Calculated properties

| Compound | Space group | Case | Theory | Remark | Isotropic hyperfine interaction with the oxygen-17 nucleus [MHz] | ¹⁷O anisotropic hfi parameter (A∥ − a)/2 [MHz] | ¹⁷O CQ [MHz] | Spin density integrated over the atom's Voronoi cell [electrons] |
|---|---|---|---|---|---|---|---|---|
| HfO2 | Pca21 | Si on Hf's site next to interstitial O, charge -1, spin 1/2, about C1 symmetry, nucleus: O with 1 Si at 1.77 Å and 2 Hf at 2.15 to 2.34 Å, 2.48 Å from the atom with the most spin | DD-PBE0 on HSE06 geometries | this charge is never the stable one; the electron may be partly the host's own | -11.6 | -6.02 | -4.24 | 0.034 |